t-ZrO2 (space group P42/nmc) with uncompensated vacancies on 3.12% of the O sublattice, clamping: polar-phase (111) plane at 0% biaxial strain, orientation: lowest in energy for this phase, cell: Zr32O62
functional: r²SCAN+rVV10
crystal density: 6.055 g/cm³
effective infrared-active mode frequency: 213 cm-1

Si(001)–Si4O5N2 interface, Si atom (bonded to 2 O at 1.63 Å and 2 N at 1.71 to 1.73 Å; 5.1 Å into the amorphous Si4O5N2 from the interface) in a stack
functional: HSE06 ΔSCF
remark: atoms' shifts narrowly missed their lab check; one small model of the interface; the frozen core made Si's shifts 12% too large in test molecules; includes this model's interface dipole
ΔBE(Si 2p) vs. the mean in the Si interior: 3.29 eV

t-HfO2 (110) slab in vacuum (P42/nmc, 6 cation layers), indexed with a = 3.6 Å, b = 3.6 Å, c = 5.2 Å, O adatoms in a peroxo configuration, 1 per 26 Å² cell on each face
functional: r²SCAN+rVV10
remark: not checked against measurements; it may have no barrier to the lower form; only metastable
surface stress component parallel to the 5.04 Å lattice vector (positive = tensile): 3.54 N/m
in-plane surface stress normal to the 5.04 Å lattice vector (positive = tensile): 5.25 N/m
absolute shear surface stress along the 5.04 Å lattice vector: 0.07 N/m

a shorted capacitor of tetragonal (P4mm) BaTiO3 (001) between SrO-ended SrRuO3(001) electrodes, 17 cation planes thick, ending in TiO2, at -2% biaxial strain, cubic perovskite SrRuO3 strained to fit the film, abrupt single-domain model
functional: PBEsol with a finer k-mesh on r²SCAN+rVV10 geometries
remark: the same calculation in r2SCAN+rVV10 missed its lab check; sensitive to spin; a band edge is near the Fermi level in r2SCAN+rVV10, so carriers may spill into the film; includes any change in the interface's bonding
change in electron Schottky barrier height on polarization reversal (P away from minus toward the electrode): 1.09 eV

tetragonal P4mm PbTiO3(001) ferroelectric capacitor with Rh(001) electrodes under short-circuit boundary conditions, 17 cation planes thick, ending in PbO, fcc Rh strained to fit the film, abrupt single-domain model
functional: r²SCAN+rVV10
remark: not checked against measurements
ratio of the out-of-plane polarization in the middle of the film to that of the bulk: 99 %

two-atom system of uncharged Co and Zr in free space, lowest electronic state found, head-on collision, vs. center-of-mass energy
functional: scalar-relativistic MP2
remark: not checked against measurements; far from CCSD(T), as second order isn't enough
distance of closest approach at 1 eV: 1.417 Å
distance of closest approach at 3 eV: 1.388 Å
distance of closest approach at 10 eV: 1.315 Å

polar orthorhombic (Pca21) Hf0.5Zr0.5O2 with La on 6.25% of the cation sites and compensating vacancies on 1.56% of the O sites, (001) film at -3% biaxial strain, one quasi-random Hf15Zr15La2O63 cell
functional: r²SCAN+rVV10
crystal density: 8.417 g/cm³
effective infrared-active mode frequency: 316 cm-1

H2S on the bare surface of amorphous InGaZnO4, adsorbed as the whole molecule, 0.86 per square nanometre
functional: HSE06-D3//r²SCAN+rVV10
remark: not checked against measurements; one small patch, and a learned potential made the glass; at best metastable, as a reacted form is lower in r2SCAN+rVV10
Ead (negative values indicate attraction to the surface): -0.88 eV

tetragonal SrTiO3, substitutional Cu on the Ti site (Cu_Ti), charge -1, spin 1, about C1 symmetry, nucleus: O with 1 Ti at 1.93 Å, 1 Cu at 1.97 Å and 4 Sr at 2.68 to 2.75 Å, 1.97 Å from the atom with the most spin, mean of 3 alike
functional: HSE06
remark: some of the distortion may be the host's own
¹⁷O isotropic hyperfine coupling constant: -30.8 MHz
electron–nuclear dipolar coupling constant T for ¹⁷O (A∥ = A_iso + 2T): -12.8 MHz
eQV_zz/h at the ¹⁷O nucleus: -4.60 MHz
η: 0.02
Voronoi spin population of the atom: 0.145 electrons
atomic s spin population ρs (PAW sphere): 0.008 electrons

two-atom system of uncharged F and Co in free space, pair energy minus the sum of the isolated-atom energies, lowest state found
functional: scalar-relativistic CCSD(T)
remark: not checked against measurements
interaction energy at a separation of 0.125 Å: 11666.9 eV
interaction energy at a separation of 0.15 Å: 8421.2 eV
interaction energy at a separation of 0.2 Å: 4771.4 eV
interaction energy at a separation of 0.25 Å: 2963.8 eV
interaction energy at a separation of 0.3 Å: 1982.0 eV
interaction energy at a separation of 0.35 Å: 1385.0 eV

AlN [P63mc], ordered alloy with Sc on 1 of 4 Al sites, wurtzite structure, neutral Al3ScN4 cell of symmetry P3m1, Sc fills whole (0001) planes, in tension along [0001], other stresses relaxed
functional: r2SCAN
σ_true at 1% tensile strain: 2.62 GPa
σ_true at 2.5% tensile strain: 6.84 GPa
σ_true at 5% tensile strain: 14.1 GPa
σ_true at 7.5% tensile strain: 21.3 GPa
σ_true at 10% tensile strain: 27.7 GPa
σ_true at 12.5% tensile strain: 32.6 GPa

two-atom system of uncharged As and In in free space, pair energy minus the sum of the isolated-atom energies, lowest state found
functional: scalar-relativistic PBE0
remark: not checked against measurements
interaction energy at a separation of 2.2 Å: -0.996 eV
interaction energy at a separation of 2.4 Å: -1.561 eV